## clean Mo(110), surface Mo atom (bonded to 10 Mo, and to O of the adsorbate; 0.1 Å above the adsorbate-free surface's top heavy atom; one of 5 alike) beside reacted MeSO3H (split into CH3OS (on Mo), O (on Mo) and OH (on Mo)), adsorbed at an areal density of 0.89/nm²
r2SCAN on r2SCAN+rVV10 geometries results
remark: other products may be lower
Bader charge on Mo in the ground state: 0.33 e
Bader charge on Mo in the core-hole state, including the charge of the hole: -0.12 e
CLS_max − CLS_min for Mo 3d5/2 over like atoms (initial state): 0.24 eV